Calculated properties

formula; system; functional; remark; shift in adsorption energy vs. the clean surface (positive if weaker) [eV]
RuCp2 adsorbed on Ru(10-15) precovered with 1.8 (Cp) per nm²; 1.69 nm² cell; RPBE//rev-vdW-DF2; "the same calculation in rev-vdW-DF2 missed its lab check on clean surfaces; an adsorbate's ring lies on the surface, and has nearly left its metal; an adsorbed state may be short-lived; it binds differently on the clean surface"; 1.25
SiH3N(CH3)2 adsorbed on Si-terminated Mo3Si(110) with 8.9 × 10¹⁴ atoms/cm² of predeposited Si; 1.35 nm² cell; optB88-vdW//rev-vdW-DF2; "the same calculation in rev-vdW-DF2 missed its lab check on clean surfaces; it binds differently on the clean surface"; 1.17
(CH3)2NNH2 adsorbed on the Rh(111) surface with 1.9 preadsorbed EtCp ligands per nm²; 1.57 nm² cell; RPBE//rev-vdW-DF2; "the same calculation in rev-vdW-DF2 missed its lab check on clean surfaces; the clean surface's cell may differ in width"; 0.37
IrCp(CO)2 adsorbed on Ir(211) precovered with 1.6 (Cp) per nm²; 1.82 nm² cell; RPBE//rev-vdW-DF2; "the same calculation in rev-vdW-DF2 missed its lab check on clean surfaces; an adsorbate's ring lies on the surface, and has nearly left its metal; a pose with a barely broken bond is lower; an adsorbed state may be short-lived; it may split as it lands"; 0.51
H2O adsorbed on Mo(321) precovered with 1.2 C6H6 per nm²; 1.67 nm² cell; RPBE//rev-vdW-DF2; "the same calculation in rev-vdW-DF2 missed its lab check on clean surfaces; the clean surface's cell may differ in width"; -0.04
adsorbed SiH2Cl2 on the Si-terminated CoSi2(111) slab with a preadsorbed iPr-dad coverage of 0.7 nm⁻²; 1.49 nm² cell, iPr-dad: 1,4-diisopropyl-1,4-diazabutadiene; RPBE//rev-vdW-DF2; "the same calculation in rev-vdW-DF2 missed its lab check on clean surfaces; the clean surface's cell may differ in width"; 0.01
SiH3SiH2SiH2 adsorbed on Si-terminated TaSi2(10-12) precovered with 9.2 Cl per nm²; 1.53 nm² cell; r2SCAN+rVV10//rev-vdW-DF2; "the same calculation in rev-vdW-DF2 missed its lab check on clean surfaces; the surface itself rearranges; the layer rearranges into a higher form than its reference, and a lower one may exist; an adsorbed state may be short-lived; the layer has a lower arrangement that the search missed; may include a further rebuilding of the surface; the layer is metastable"; 2.39
adsorbed AlH3(N(CH3)3) on CoAl(110) with mixed Al/Co termination and a precoverage of 6.6 CO per nm²; 0.91 nm² cell; rev-vdW-DF2; "this method missed its lab check on clean surfaces; it may split as it lands"; 0.47
Nb(CH3)3Cl2 on Si-terminated NbSi2(10-12) with 6.5 preadsorbed CH3 per nm²; 1.53 nm² cell; optB88-vdW//rev-vdW-DF2; "the same calculation in rev-vdW-DF2 missed its lab check on clean surfaces; the surface itself rearranges; may include a further rebuilding of the surface; it binds differently on the clean surface"; 0.84